Simulation summary

Compound & Space group & System & Theory & Remark & Result \\
\hline
rhombohedral Sb2Te3 & R-3m & Sr on Sb's site, with the pure elements as reservoirs & HSE & an unsure finite-size correction; not checked against measurements & defect formation energy E^f for a mid-gap Fermi level -3.25 eV; lowest-formation-energy charge state at midgap -1 e; E_form at the VBM (q = -1) -3.01 eV \\
ZrSiO4 & I41/amd & interstitial Al, with the pure elements as reservoirs & rev-vdW-DF2 with HSE06 band edges & a lower state may be missing; an unsure finite-size correction; not checked against measurements & defect formation energy E^f for a mid-gap Fermi level 0.23 eV; lowest-formation-energy charge state at midgap 3 e \\
ordered In0.25Al0.75As & P-43m & Ir-for-Al substitution (Ir_{Al}), ordered alloy, elemental reference states for all atomic chemical potentials & rev-vdW-DF2 with HSE06 band edges & not checked against measurements & defect formation energy E^f for a mid-gap Fermi level 2.80 eV; lowest-formation-energy charge state at midgap 0.00 e \\
stibnite (Sb2S3) & - & interstitial Ar (Ar_{i}), chemical potentials referenced to the elemental phases & rev-vdW-DF2 with HSE06 band edges & a lower state may be missing; not converged with the cell's size; not checked against measurements & defect formation energy E^f for a mid-gap Fermi level 1.81 eV; lowest-formation-energy charge state at midgap 0.00 e \\
luzonite Ga0.75Al0.25As & P-43m & Gd-for-Ga substitution (Gd_{Ga}), ordered alloy, elemental reference states for all atomic chemical potentials & HSE & the guest's 4f shell is frozen; not checked against measurements & defect formation energy E^f for a mid-gap Fermi level -0.25 eV; lowest-formation-energy charge state at midgap 0.00 e; E_form at the VBM (q = 0) -0.25 eV \\
ordered Mg0.25Zn0.75Se & P-43m & P-for-Se substitution (P_{Se}), ordered alloy, elemental reference states for all atomic chemical potentials & r²SCAN with HSE06 band edges & not checked against measurements & defect formation energy E^f for a mid-gap Fermi level 1.90 eV; lowest-formation-energy charge state at midgap -1 e \\
ordered Ga0.25Al0.75P & P-43m & B-for-Ga substitution (B_{Ga}), ordered alloy, elemental reference states for all atomic chemical potentials & rev-vdW-DF2 with HSE06 band edges & not checked against measurements & defect formation energy E^f for a mid-gap Fermi level 1.19 eV; lowest-formation-energy charge state at midgap 0.00 e \\
ordered GeSe0.75S0.25 & P-1 & Li-for-Ge substitution (Li_{Ge}), ordered alloy, Wyckoff position 2i, coordination 1 S + 2 Se, d_avg = 2.53 Å, Δμ = 0 relative to the pure elements & HSE & not checked against measurements & defect formation energy E^f for a mid-gap Fermi level -1.81 eV; lowest-formation-energy charge state at midgap -1 e; E_form at the VBM (q = -1) -1.08 eV \\
BiSbTe3 & P2/m & F on Te's site, an ordered alloy, on the 1e site with 2 Sb + 4 Bi neighbours at a mean 3.23 Å, with the pure elements as reservoirs & rev-vdW-DF2 with HSE06 band edges & an unsure finite-size correction; not checked against measurements & defect formation energy E^f for a mid-gap Fermi level -1.91 eV; lowest-formation-energy charge state at midgap 1 e \\
ordered In0.5Al0.5P & P-4m2 & W-for-Al substitution (W_{Al}), chemical potentials referenced to the elemental phases & r²SCAN with HSE06 band edges & not checked against measurements & defect formation energy E^f for a mid-gap Fermi level 3.37 eV; lowest-formation-energy charge state at midgap 1 e \\
ordered AlSb0.5As0.5 & P-4m2 & B-for-Al substitution (B_{Al}), ordered alloy, elemental reference states for all atomic chemical potentials & rev-vdW-DF2 with HSE06 band edges & not checked against measurements & defect formation energy E^f for a mid-gap Fermi level 1.83 eV; lowest-formation-energy charge state at midgap 0.00 e \\
rhombohedral perovskite LaAlO3 & - & Bi-for-La substitution (Bi_{La}), chemical potentials referenced to the elemental phases & r²SCAN with HSE06 band edges & not checked against measurements & defect formation energy E^f for a mid-gap Fermi level 6.95 eV; lowest-formation-energy charge state at midgap 0.00 e \\
InAl7N8 & Cm & Na on Al's site, an ordered alloy, on the 2a site with 4 N neighbours at a mean 1.91 Å, with the pure elements as reservoirs & HSE & not checked against measurements & defect formation energy E^f for a mid-gap Fermi level 5.66 eV; lowest-formation-energy charge state at midgap -2 e; E_form at the VBM (q = +1) 6.91 eV; E_form at the VBM (q = 0) 7.42 eV; E_form at the VBM (q = -1) 8.52 eV; E_form at the VBM (q = -2) 10.20 eV \\
ordered GeSe0.25S0.75 & P-1 & As-for-Ge substitution (As_{Ge}), ordered alloy, Wyckoff position 2i, coordination 2 S + 1 Se, d_avg = 2.47 Å, Δμ = 0 relative to the pure elements & rev-vdW-DF2 with HSE06 band edges & not checked against measurements & defect formation energy E^f for a mid-gap Fermi level 0.98 eV; lowest-formation-energy charge state at midgap 1 e \\
rhombohedral Bi2Te3 & R-3m & interstitial Mn (Mn_{i}), chemical potentials referenced to the elemental phases & r²SCAN+rVV10 with HSE06 band edges & a lower state may be missing; not checked against measurements & defect formation energy E^f for a mid-gap Fermi level -0.37 eV; lowest-formation-energy charge state at midgap 2 e \\
zinc-blende CdTe & - & Sb-for-Cd substitution (Sb_{Cd}), chemical potentials referenced to the elemental phases & rev-vdW-DF2 with HSE06 band edges & not checked against measurements & defect formation energy E^f for a mid-gap Fermi level 1.65 eV; lowest-formation-energy charge state at midgap 1 e \\
Al7 B1 N8 & Cm & interstitial Au (Au_{i}), ordered alloy, elemental reference states for all atomic chemical potentials & r²SCAN with HSE06 band edges & a lower state may be missing; not checked against measurements & defect formation energy E^f for a mid-gap Fermi level 4.68 eV; lowest-formation-energy charge state at midgap 1 e \\
ordered Mg0.75Cd0.25Te & P-43m & Ta-for-Mg substitution (Ta_{Mg}), ordered alloy, elemental reference states for all atomic chemical potentials & rev-vdW-DF2 with HSE06 band edges & not checked against measurements & defect formation energy E^f for a mid-gap Fermi level 3.98 eV; lowest-formation-energy charge state at midgap 1 e \\
fluorite CeO2 & - & interstitial Co (Co_{i}), chemical potentials referenced to the elemental phases & rev-vdW-DF2 with HSE06 band edges & a lower state may be missing; not checked against measurements & defect formation energy E^f for a mid-gap Fermi level 1.25 eV; lowest-formation-energy charge state at midgap 2 e \\
paratellurite (TeO2) & - & Ba-for-Te substitution (Ba_{Te}), chemical potentials referenced to the elemental phases & HSE & not checked against measurements & defect formation energy E^f for a mid-gap Fermi level -4.18 eV; lowest-formation-energy charge state at midgap -2 e; E_form at the VBM (q = 0) -2.59 eV; E_form at the VBM (q = -2) 0.02 eV \\
ordered In0.25Al0.75P & P-43m & Ta-for-In substitution (Ta_{In}), ordered alloy, elemental reference states for all atomic chemical potentials & HSE & a hybrid suits this metal reservoir poorly; not checked against measurements & defect formation energy E^f for a mid-gap Fermi level 1.70 eV; lowest-formation-energy charge state at midgap 1 e; E_form at the VBM (q = +2) -0.14 eV; E_form at the VBM (q = +1) 0.50 eV; E_form at the VBM (q = 0) 1.75 eV \\
ordered Ga0.5Al0.5Sb & P-4m2 & interstitial As (As_{i}), ordered alloy, elemental reference states for all atomic chemical potentials & rev-vdW-DF2 with HSE06 band edges & a lower state may be missing; not checked against measurements & defect formation energy E^f for a mid-gap Fermi level 2.26 eV; lowest-formation-energy charge state at midgap -1 e \\
Al4Sb3As & P-43m & C on Al's site, an ordered alloy, with the pure elements as reservoirs & rev-vdW-DF2 with HSE06 band edges & not checked against measurements & defect formation energy E^f for a mid-gap Fermi level 4.36 eV; lowest-formation-energy charge state at midgap 1 e \\
ordered Hf0.5Zr0.5O2 & Cmmm & Cu-for-Zr substitution (Cu_{Zr}), chemical potentials referenced to the elemental phases & HSE & a hybrid suits this metal reservoir poorly; not checked against measurements & defect formation energy E^f for a mid-gap Fermi level 9.06 eV; lowest-formation-energy charge state at midgap -2 e; E_form at the VBM (q = +3) 10.83 eV; E_form at the VBM (q = +2) 11.01 eV; E_form at the VBM (q = 0) 12.32 eV; E_form at the VBM (q = -1) 12.99 eV \\
cristobalite-like GeSe2 & I-42d & Bi-for-Se substitution (Bi_{Se}), chemical potentials referenced to the elemental phases & r²SCAN+rVV10 with HSE06 band edges & not converged with the cell's size; not checked against measurements & defect formation energy E^f for a mid-gap Fermi level 1.25 eV; lowest-formation-energy charge state at midgap 0.00 e \\
ordered In0.75Al0.25As & P-43m & Sr-for-Al substitution (Sr_{Al}), ordered alloy, elemental reference states for all atomic chemical potentials & r²SCAN+rVV10 with HSE06 band edges & not converged with the cell's size; not checked against measurements & defect formation energy E^f for a mid-gap Fermi level 0.66 eV; lowest-formation-energy charge state at midgap -1 e \\
alpha-As2Te3 & - & interstitial Mn (Mn_{i}), chemical potentials referenced to the elemental phases & rev-vdW-DF2 with HSE06 band edges & a lower state may be missing; not checked against measurements & defect formation energy E^f for a mid-gap Fermi level 0.37 eV; lowest-formation-energy charge state at midgap 2 e \\
cubic La2O3 & Ia-3 & interstitial Ta (Ta_{i}), chemical potentials referenced to the elemental phases & HSE & a lower state may be missing; an unsure finite-size correction; a hybrid suits this metal reservoir poorly; not checked against measurements & defect formation energy E^f for a mid-gap Fermi level -0.81 eV; lowest-formation-energy charge state at midgap 5 e; E_form at the VBM (q = +5) -13.17 eV \\
zinc-blende ZnS & - & Br-for-S substitution (Br_{S}), chemical potentials referenced to the elemental phases & rev-vdW-DF2 with HSE06 band edges & not checked against measurements & defect formation energy E^f for a mid-gap Fermi level 0.74 eV; lowest-formation-energy charge state at midgap 1 e \\
ordered PbZr0.5Ti0.5O3 & R3m & Pt-for-Zr substitution (Pt_{Zr}), chemical potentials referenced to the elemental phases & rev-vdW-DF2 with HSE06 band edges & not checked against measurements & defect formation energy E^f for a mid-gap Fermi level 8.98 eV; lowest-formation-energy charge state at midgap 0.00 e \\
zinc-blende ZnTe & - & Nb-for-Zn substitution (Nb_{Zn}), chemical potentials referenced to the elemental phases & rev-vdW-DF2 with HSE06 band edges & not checked against measurements & defect formation energy E^f for a mid-gap Fermi level 2.65 eV; lowest-formation-energy charge state at midgap 1 e \\
zinc-blende GaP & F-43m & interstitial Ag (Ag_{i}), chemical potentials referenced to the elemental phases & r²SCAN with HSE06 band edges & a lower state may be missing; not checked against measurements & defect formation energy E^f for a mid-gap Fermi level 2.79 eV; lowest-formation-energy charge state at midgap 1 e \\